rhombohedral TlRbO2 [R-3m] was studied in r2SCAN, where its magnetic moment equals 0.00 μB per atom.